Computed values

Calculations on an O atom (neighbours Ga at 1.84 Å (which has 4 O), In at 2.12 Å (5 O), In at 2.12 Å (5 O)) in amorphous InGaZnO4 of low density (4.75 g/cm³) (defect-free, quenched sample 5) with r²SCAN ΔSCF (remark: not checked against measurements; a learned potential made the glass) yield an O 1s core-level binding energy shift relative to the O average in the defect-free film of -0.05 eV.
Calculations on a C atom (in a molecule with no bond to the surface; bonded to 3 H and C; one of 3 alike) of intact adsorbed tBuCOOH on non-crystalline SiO2 carrying 4.1 OH per nm² of surface (surface concentration Γ = 0.69 nm⁻²) with PBEsol ΔSCF on r²SCAN+rVV10 geometries (remark: not checked against measurements; one small patch, and a learned potential made the glass; the surface is metastable, as it has a lower form) yield a core-level C 1s binding-energy shift (relative to C bonded to 3 H and C in gaseous tBuCOOH) of -0.63 eV.
Calculations on C on O's site next to C on O's site in HfO2 (Pca21) (in its lowest form at each charge) with HSE06 (remark: not checked against measurements) yield a relaxation volume ΔV_rel of the 0 charge state of 6.9 Å³, a dE_f/dε for biaxial strain in the (001) plane, tension positive, q = 0 of -353 meV/% and a dE_f/dε (uniaxial stress ∥ [100], tensile ε > 0, q = 0) of -140 meV/%.
With transition-state theory on optB88-vdW//r²SCAN+rVV10, we obtain for the reaction [C2H3O2]* + Hf(NMe2)4 → NMe2* + [C2H3O2]Hf(NMe2)3* (Hf(NMe2)4 = tetrakis(dimethylamido)hafnium) at a full inhibitor layer of acetic acid (bound by AcOH → C2H3O2* + ½ H2; 7.6 per nm²) on bare ruthenium(0001) (10 Pa gas pressure, 1.57 nm² cell) (remark: not checked against measurements; from a constrained structure, not a true saddle; its electronic state is in doubt; the final products' energy is unknown; with estimated vibrations) a log10 of the net rate per site in s⁻¹ at 150 °C, ignoring competing reactions of -59.3, a log10 of the net rate per site in s⁻¹ at 250 °C, ignoring competing reactions of -49.2 and a log10 of the net rate per site in s⁻¹ at 350 °C, ignoring competing reactions of -42.4.